Ba₂PdS (Imma, orthorhombic); DFT-HSE06; lattice constant a 9.115 Å; b lattice parameter 12.93 Å; cell length c 9.175 Å; calculated density 5.074 g/cm^3; average nearest-neighbour interatomic distance 3.212 Å; average distance d_avg from S to the 6 nearest atoms 3.217 Å
Hf₅AlPb₂, slab model of the (101) surface, about 7 Å thick, with Bi for the outermost Pb; TM; theoretical band gap 0.00 eV
(101)-oriented Co₅CuGa₄ surface (P4/mmm, tetragonal), 11.1 Å film; DFT-HSE06; theoretical band gap 0.00 eV
TiGeO4 (I-4m2), (100) surface, 7.4 Å film; DFT-PBEsol; electron affinity 4.30 eV
(101)-oriented Pt₃Ga surface (I4/mcm, tetragonal), 4.5 Å film; rev-vdW-DF2 (remark: doubtful); density of electronic states g(E) within roughly 0.2 eV on either side of the Fermi level 0.933 states/eV per atom
PbSn2HgTe4 (Pmmm), Au substituting for Sn, 1 in 8; PET-OMat-S (machine-learned potential); ΔE_sub 0.96 eV
SrLaAs₂O₈ (I4̄, tetragonal), neutral Srᵢ, 24-atom cell, from the pure elements; mBEEF (remark: doubtful: it includes the strain energy of another functional's geometry); E_f -4.57 eV
LaScCu4 (Cmmm), Fe substituting for Cu, 1 in 16; r2SCAN+rVV10 (remark: doubtful: it includes the strain energy of another functional's geometry); ΔE_sub 1.08 eV
(010)-oriented In₂S₃ surface (P2₁/m, monoclinic), 13.6 Å film; HISS; electron affinity 4.16 eV
FeAlGe (P4/nmm, tetragonal); PET-OMat-S (machine-learned potential); formation energy per atom -0.24 eV per atom
Mg₂Cd₄Se₅Te (P3m1, trigonal), Al_Mg (next to 3 Se and 1 Te), 1 in 8; DFT-r2SCAN; lattice constant a 4.357 Å; cell length c 21.24 Å; ⟨d⟩ from the doped site to its 4 NNs 2.539 Å; per-atom volume change ΔV/V0 0.104 %
Hf₃Ir₃GaGe₂ (P6̄2m, hexagonal); DFT-PBEsol; density of electronic states g(E) within roughly 0.2 eV on either side of the Fermi level 0.386 states/eV per atom; G_Hill 100.3 GPa; VRH Young's modulus 260.3 GPa; c11 370.6 GPa; c12 150.9 GPa; c13 145.5 GPa
(001)-oriented TlZnCl₃ surface (C2/m, monoclinic), 14.6 Å film; DFT-r2SCAN; electron affinity 2.81 eV
GeSe₂ (I4̄2d, tetragonal), Co_Ge, 1 in 10; DFT-HSE06; theoretical E_gap (HOMO-LUMO) 0.505 eV; net spin magnetization integrated over the cell 3 μ_B; maximum spin magnetic moment on a single atom 2.263 μ_B
MgAg₂Cu (Fm3̄m, cubic); SOGGA; theoretical band gap 0.00 eV
HfIrCoIn (F4̄3m, cubic), Fe_Co, 1 in 8; PBEsol+DMFT; largest paramagnetic-state d-shell local moment at long times 0.980 μ_B; largest equal-time local magnetic moment of any d shell 1.826 μ_B